Simulation summary

| formula | space group | case | functional | remark | result |
|---|---|---|---|---|---|
| hexagonal Mo4AgGeC2 | P-6m2, #187 | - | MACE-MPA-0 (machine-learned potential) | - | E_f 0.00 eV/atom |
| monoclinic V10CuAu intermetallic | C2/m, #12 | - | DFT-r2SCAN | - | volume 13.4 Å3/atom |
| orthorhombic Ca2LaCuSe4 (calcium lanthanum copper selenide) | Cmmm, #65 | - | PBEsol+D3 | doubtful: it includes the strain energy of another functional's geometry | E_f -1.58 eV/atom |
| HfZrN2O | I4mm | - | DFT-r2SCAN | - | elastic constant C33 282.2 GPa; elastic constant C44 20.00 GPa; VRH Poisson's ratio 0.380; longitudinal sound velocity vl (polycrystalline) 6.109 km/s; transverse acoustic velocity vT in polycrystalline form 2.685 km/s; Debye temperature ΘD from the average sound velocity 347.8 K |
| monoclinic WV3P4 (tungsten vanadium phosphide) | Pm, #6 | - | DFT-r2SCAN | - | average distance from the W site to its 6 nearest neighbors 2.479 Å |
| tetragonal strontium peroxide (SrO2) | I4/mmm, #139 | at 12 GPa | DFT-HSE06 | - | CBM effective mass 0.55 m_0 |
| tetragonal Cu2BiScSe4 (copper bismuth scandium selenide) | I-42m, #121 | - | DFT-HSE06 | - | calculated electronic band gap 1.47 eV |
| monoclinic Sr4Mg4SnGe3 (strontium magnesium tin germanide) | Pm, #6 | - | PET-OMAD-S (machine-learned potential) | - | bulk modulus B 39 GPa |
| monoclinic Ra2SrAl2As4 (radium strontium aluminum arsenide) | C2/m, #12 | - | PET-MAD-S 1.6 (machine-learned potential) | without LO-TO splitting | highest phonon wavenumber at q = 0 (without LO–TO splitting) 351 cm-1 |
| monoclinic C12H16CdN2S8 | C2/m, #12 | +1.6% biaxial strain in the (010) plane, other dimensions held | HSE06+D3(BJ) | - | calculated electronic band gap 2.39 eV |
| monoclinic Zn2Si2P3As | C2, #5 | - | TASK | - | calculated electronic band gap 1.97 eV |
| triclinic C22H24S2 | P-1, #2 | - | DFT (LDA) | doubtful: the result may owe much to the strain of another method's geometry | CBM effective mass 4.20 m_0 |
| tetragonal Li2SrGeSe4 | I-42m, #121 | at 0.5 GPa | SCAN | - | CBM effective mass 0.39 m_0 |
| MnFe3Co2Ni2 | Amm2 | at 15 GPa | DFT-PBEsol | - | longest Fe–neighbour distance in the first coordination sphere 2.440 Å; relative volume change -6.175 % |
| Cd4ZnS5 | R3m | - | Stillinger-Weber (force field) | without LO-TO splitting | highest phonon wavenumber at q = 0 (without LO–TO splitting) 441 cm-1 |
| rhombohedral InAlS3 (indium aluminum sulfide) | R3c, #161 | - | mBJ | - | CBM effective mass 0.21 m_0 |
| orthorhombic Rb2NiBrCl2I | Amm2, #38 | - | DFT-HSE06 | - | ρ 3.272 g/cm3; average nearest-neighbor distance 2.621 Å; unit cell dimension a 4.574 Å; b-axis lattice constant 11.43 Å; c 9.849 Å; average distance from the Ni site to its 4 nearest neighbors 2.325 Å |
| SrPdCuAsSb | P4/nmm | - | MACE-MPA-0 (machine-learned potential) | - | E_f -0.63 eV/atom |
| YRu | P63/mmc | - | DFT-HSE06 | - | electronic density of states near the Fermi level (within about 0.2 eV) 0.351 states/eV per atom; average electron speed at the Fermi level 7.647 10⁵ m/s; Hill-averaged shear modulus GH 43.32 GPa; Hill-averaged Young's modulus 114.6 GPa; total energy with respect to the CsCl structure type 37.46 meV/atom; VRH Poisson's ratio 0.322 |
| triclinic WOBr2I2 | P1, #1 | - | DFT (LDA) | - | directionally averaged hole effective mass (harmonic mean) 1.177 m_0 |
| triclinic KRb3Li4Te4 (potassium rubidium lithium telluride) | P-1, #2 | - | PET-OMat-S+D3(BJ) (machine-learned potential) | - | Hill-averaged shear modulus GH 12.31 GPa; Hill-averaged Young's modulus 30.95 GPa; maximum zone-centre vibrational frequency of the computational cell 329.8 cm-1; ΔE relative to the I4mm configuration -0.309 meV/atom; VRH Poisson's ratio 0.257; longitudinal sound velocity vl (polycrystalline) 3.142 km/s |
| tetragonal RhPd8 intermetallic | I4/mmm, #139 | +2.25% biaxial strain in the (001) plane | DFT-PBEsol | - | electronic density of states near the Fermi level (within about 0.2 eV) 2.149 states/eV per atom; E_strained − E_unstrained 6.974 meV/atom; mean in-plane normal stress in the tension-positive convention 3.305 GPa |
| orthorhombic Cu2ZnGeS3Te | Aem2, #39 | - | optPBE-vdW | - | electronic density of states near the Fermi level (within about 0.4 eV) 0.095 states/eV per atom |
| monoclinic indium niobate | - | +1% uniaxial strain along [010] | DFT-r2SCAN | - | photon energy at which the absorption coefficient reaches 10 μm⁻¹ 4.201 eV; optical reflectivity at a wavelength of 589 nm 15.62 %; n(589 nm) 2.307; optical constant k at λ = 589 nm 0.000; n(193 nm) 1.930; optical constant k at λ = 193 nm 1.312 |
| triclinic Pb3AsO4F3 | P1, #1 | - | vdW-DF-C09 | doubtful: it includes the strain energy of another functional's geometry | E_f -1.73 eV/atom |
| monoclinic CrCo2Te4 (chromium cobalt telluride) | C2/m, #12 | on the lattice of CrRh2Te4 | PBEsol+SOC | - | electronic density of states near the Fermi level (within about 0.2 eV) 0.578 states/eV per atom; highest spin moment of any atom 2.997 μB; largest absolute orbital contribution to an atom's magnetic moment 0.036 μB |
| tetragonal CsRbF4 (cesium rubidium fluoride) | I41/amd, #141 | - | DFT-PBEsol | - | volume 18.8 Å3/atom |
| orthorhombic NiPdZn10 intermetallic | Imm2, #44 | +1.5% uniaxial strain along [010] | DFT-r2SCAN | - | unit cell dimension a 8.104 Å; b-axis lattice constant 8.645 Å; c 4.642 Å; ρ 8.363 g/cm3; average nearest-neighbor distance 2.619 Å; shortest Zn–neighbor distance in the first coordination shell 2.609 Å |
| hexagonal BaMn4O7 (barium manganese oxide) | P63/m, #176 | - | SevenNet-0 (machine-learned potential) | not the ground state; without LO-TO splitting | highest phonon wavenumber at q = 0 (without LO–TO splitting) 556 cm-1 |
| RhCo4 | I4/m | - | PET-OMat-S (machine-learned potential) | - | min. optical phonon freq. at Γ (imag. as negative) 155.7 cm-1 |
| orthorhombic Cd5Cu intermetallic | Cmmm, #65 | at 4 GPa | DFT-r2SCAN | - | longest Cu–neighbour distance in the first coordination sphere 2.988 Å; relative volume change -5.167 % |
| In2AlGaSe6 | R3m | -0.75% uniaxial strain along [11-20] | HSE06+D3(BJ) | - | calculated electronic band gap 1.41 eV |